GGA-PBEsol run on LiZnPO4 (lithium zinc phosphate) (I-4), (1 0 0) facet, 7.1 Å thick finished: theoretical bandgap = 3.92 eV